Simulation summary

At the BEEF-vdW level, a neutral vacancy on the O sublattice (V(O)) (site 5 of 10) in monoclinic WHfO5 (Pm) (28-atom simulation cell) (remark: doubtful: the moment doesn't fit the electron count, so bands are partly filled on this k-mesh) shows a net μ_spin per cell of 1.5 Bohr magnetons and a maximum local spin moment of 0.803 Bohr magnetons.
At the LDA level, a neutral vacancy on the Ge sublattice (V(Ge)) (site 2 of 7) in monoclinic Ge7Si (Pm) (32-atom simulation cell) (remark: doubtful) shows a net μ_spin per cell of 0.486 Bohr magnetons and a maximum local spin moment of 0.195 Bohr magnetons.
At the HSE06 level, a neutral I interstitial in Y6RuI10 (P-1) (34-atom cell) shows a net μ_spin per cell of 1 Bohr magnetons and a maximum local spin moment of 0.233 Bohr magnetons.
According to PBEsol, a Sb atom occupying a Hf lattice site (Sb(Hf)) in cubic hafnium pyrovanadate (Pa-3) (1/4 substitution) (remark: doubtful) has a net μ_spin per cell of 0.407 Bohr magnetons and a maximum local spin moment of 0.056 Bohr magnetons.
According to r²SCAN, Cu substituting for Pd (site 1 of 5) in MgVPd14 (P4/mmm) (1 in 28) (remark: doubtful) has a net μ_spin per cell of 2.185 Bohr magnetons.
At the HSE06 level, a neutral vacancy on the Sc sublattice (V(Sc)) (site 2 of 3) in tetragonal AlInSc6N8 (P-42m) (32-atom simulation cell) (remark: doubtful) shows a net μ_spin per cell of 0.500 Bohr magnetons and a maximum local spin moment of 0.074 Bohr magnetons.
At the HSE06 level, a neutral vacancy on the In sublattice (V(In)) (site 7 of 7) in monoclinic AlIn7As5Sb3 (Pm) (32-atom simulation cell) (remark: doubtful) shows a net μ_spin per cell of 0.001 Bohr magnetons and a maximum local spin moment of 0.000 Bohr magnetons.
According to LDA, a neutral vacancy on the F sublattice (V(F)) (site 1 of 2) in tetragonal BiCu2AgF8 (I-4) (24-atom simulation cell) has a net μ_spin per cell of 3 Bohr magnetons and a maximum local spin moment of 0.550 Bohr magnetons.
At the HSE06 level, a neutral Y antisite on the Na site (Y(Na)) in monoclinic WCoYNaO6 (P21) (40-atom simulation cell) shows a net μ_spin per cell of 10 Bohr magnetons and a maximum local spin moment of 2.652 Bohr magnetons.
At the PBEsol level, a neutral Al antisite on the Sn site (Al(Sn)) in rhombohedral SnAl2CdO6 (R3) (40-atom simulation cell) shows a net μ_spin per cell of 0.988 Bohr magnetons and a maximum local spin moment of 0.075 Bohr magnetons.
At the r²SCAN+D3(BJ) level, a Ge atom occupying a W lattice site (Ge(W)) in 2H-tungsten diselenide (1/18 substitution) shows a net μ_spin per cell of 2 Bohr magnetons and a maximum local spin moment of 0.214 Bohr magnetons.
According to r²SCAN, MoPt7N16 (P1) (close pair) has a net μ_spin per cell of 2.019 Bohr magnetons.
At the PBEsol level, an As atom occupying an O lattice site (As(O)) (site 1 of 3) in orthorhombic dicalcium aluminate (Ca2Al2O5) (Ima2) (doped with 10% arsenic) shows a net μ_spin per cell of 1 Bohr magnetons and a maximum local spin moment of 0.458 Bohr magnetons.
According to r²SCAN, a Bi atom occupying a Pt lattice site (Bi(Pt)) in tetragonal PtTiSr2O6 (I4/m) (1/4 substitution) (remark: doubtful) has a net μ_spin per cell of 0.111 Bohr magnetons and a maximum local spin moment of 0.019 Bohr magnetons.
At the PBEsol level, a neutral vacancy on the Sc sublattice (V(Sc)) in tetragonal scandium oxyorthosilicate (Sc2SiO5) (I41/amd) (32-atom simulation cell) shows a net μ_spin per cell of 2.999 Bohr magnetons and a maximum local spin moment of 0.357 Bohr magnetons.
According to PBEsol, a Fe atom occupying a Mn lattice site (Fe(Mn)) in rhombohedral MnBi2PdO6 (R3) (1/4 substitution) (remark: not the ground state; doubtful) has a net μ_spin per cell of 5.011 Bohr magnetons.